monoclinic La2Nb2O12SrW (C2/c), temperature: 1500, phases: crystal by r2SCAN meta-GGA → mean atomic volume of the crystalline phase from first-principles MD at 1500 K 14.98 A^3/atom